Simulation summary

[PET-OMat-S (machine-learned potential)] PbSn4Te5 [R-3m, rhombohedral]: bulk modulus K = 40 GPa
[DFT-r2SCAN] HfRuSi [Pnma, orthorhombic]: bulk modulus K = 208 GPa
[DFT-r2SCAN] Cs2F6RbRh [R-3, rhombohedral] (remark: doubtful): bulk modulus K = 39 GPa
[DFT-HSE06] Al9Pt2Sr [P6/mmm, hexagonal]: bulk modulus K = 90 GPa
[PET-OMat-S (machine-learned potential)] Ba2LuAsO6 [Fm-3m]: bulk modulus K = 141 GPa
[DFT-PBEsol] InMg2Rh3 [P4/mmm, tetragonal]: bulk modulus K = 141 GPa
[DFT (LDA)] Li12Bi3Sb [Pm-3m]: bulk modulus K = 34 GPa
[DFT-r2SCAN] CaTa2O6 [C2/m]: bulk modulus K = 108 GPa
[MACE-MPA-0 (machine-learned potential)] Mg2AlNbO6 [R3]: bulk modulus K = 169 GPa
[MACE-MPA-0 (machine-learned potential)] Ni3Ti2 [C2/m, monoclinic]: bulk modulus K = 141 GPa
[DFT-PBEsol] CsO4OsRb [I-4, tetragonal]: bulk modulus K = 15 GPa
[DFT-PBEsol] Na2ScSbS4 [P2/m]: bulk modulus K = 50 GPa
[SevenNet-l3i5 (machine-learned potential)] Co2MoNb2Ta [Fmm2, orthorhombic]: bulk modulus K = 222 GPa
[DFT-HSE06] As3Sc4Te [Cmmm, orthorhombic]: bulk modulus K = 88 GPa
[DFT-PBEsol] AsN6Sb [R3, rhombohedral]: bulk modulus K = 107 GPa
[DFT-PBEsol] La2SbTe [R-3m, rhombohedral]: bulk modulus K = 59 GPa
[DFT-PBEsol] ZnTiN2 [I-42d]: bulk modulus K = 171 GPa
[DFT-HSE06] AgPtCuAl [Pmmm]: bulk modulus K = 150 GPa
[DFT-PBEsol] Li2P2PbSr [P-3m1, trigonal]: bulk modulus K = 50 GPa
[PET-OMat-S (machine-learned potential)] Au4Li [I4/mmm, tetragonal]: bulk modulus K = 89 GPa
[PET-OMAD-S (machine-learned potential)] Ca3LaPd2Zn4 [C2]: bulk modulus K = 56 GPa
[DFT-r2SCAN] TiIrSi [Pnma]: bulk modulus K = 227 GPa
[MACE-MPA-0 (machine-learned potential)] Ru3V [Pm-3m, cubic]: bulk modulus K = 262 GPa
[DFT-PBEsol] ordered K0.5Na0.5SnBi [P4mm, tetragonal]: bulk modulus K = 20 GPa
[MACE-MPA-0 (machine-learned potential)] AlIn2Ti3 [P4/mmm, tetragonal]: bulk modulus K = 105 GPa
[Stillinger-Weber (force field)] Hg3S3SeTe2Zn3 [Cm, monoclinic]: bulk modulus K = 69 GPa
[DFT-r2SCAN] AsS2Y [Cm, monoclinic]: bulk modulus K = 27 GPa
[MACE-MPA-0 (machine-learned potential)] Mo2Ti [Fd-3m, cubic]: bulk modulus K = 207 GPa
[DFT-HSE06] NiAgAl2 [Fm-3m]: bulk modulus K = 136 GPa
[PET-OMAD-S (machine-learned potential)] Cu2HgIn2Se3S2 [Cm]: bulk modulus K = 61 GPa
[PET-OMAD-S (machine-learned potential)] CHf3N3Zr [Pm-3m, cubic]: bulk modulus K = 250 GPa
[DFT-HSE06] BaNi3Ag2 [P6/mmm] (remark: doubtful: a missing or small moment may come from starting with too little spin, or none): bulk modulus K = 84 GPa